PdPt4Sr (P-6m2) | r²SCAN (remark: metallic, and in good metals electrons carry most of the heat) | Pugh ratio (K/G): 2.28 | speed of sound (longitudinal): 4.28 km/s | transverse acoustic velocity: 2.25 km/s | average speed of sound: 2.52 km/s | θ_D: 283 K | minimum lattice thermal conductivity κ_min: 0.70 W/mK